First-principles data

Task: estimate the DFT-PBEsol result for ScVIr6 intermetallic (#123).
Answer: heat of formation -0.56 eV atom⁻¹

Q: What does r2SCAN+rVV10 give for AsGePSnZn (#1)?
A: The heat of formation is -0.07 eV atom⁻¹.

Q: What does r2SCAN+rVV10 give for V3Pt5 (P4/mmm)?
A: The heat of formation is -0.59 eV atom⁻¹.

Q: What does MACE-MPA-0 (machine-learned potential) give for the hafnium tantalum carbide HfTa2C (#65)?
A: The heat of formation is -0.41 eV atom⁻¹.

Q: What does DFT (r2SCAN) give for the lanthanum bismuth antimonide La5Bi4Sb (#71)?
A: The heat of formation is -1.37 eV atom⁻¹.

Q: What does PET-OMat-S (machine-learned potential) give for the nickel copper gold selenide Ni2CuAuSe8 (#12)?
A: The heat of formation is -0.16 eV atom⁻¹.

Q: What does hybrid DFT (HSE06) give for Ca5Ga2P4 (Cmce) (remark: doubtful: it includes the strain energy of another functional's geometry)?
A: The heat of formation is -0.91 eV atom⁻¹.

Task: estimate the DFT (LDA) result for the barium calcium lead oxide Ba3CaPb2O8 (#164) (remark: doubtful: it includes the strain energy of another functional's geometry).
Answer: heat of formation -2.16 eV atom⁻¹

Task: estimate the PET-MAD-S 1.6 (machine-learned potential) result for Ag2BaCaF2Te2 (#99).
Answer: heat of formation -2.14 eV atom⁻¹

Q: What does rev-vdW-DF2 give for AlGa3Se3Te (#156)?
A: The heat of formation is -0.51 eV atom⁻¹.

Q: What does DFT (LDA) give for Rh2Au (P-3m1)?
A: The heat of formation is 0.15 eV atom⁻¹.

Q: What does DFT (LDA) give for the magnesium zinc telluride MgZn2Te3 (#44)?
A: The heat of formation is -0.53 eV atom⁻¹.

Q: What does DFT-PBEsol give for the barium molybdenum sulfide BaMoS3 (#221)?
A: The heat of formation is -1.17 eV atom⁻¹.

Q: What does r2SCAN+D3(BJ)-ATM give for CdZr3S (Cmcm)?
A: The heat of formation is -0.85 eV atom⁻¹.

Q: What does TPSS give for WInO4 (Cmmm) (remark: doubtful: it includes the strain energy of another functional's geometry)?
A: The heat of formation is -1.77 eV atom⁻¹.

Task: estimate the DFT-PBEsol result for the niobium molybdenum fluoride NbMoF6 (#225).
Answer: heat of formation -2.41 eV atom⁻¹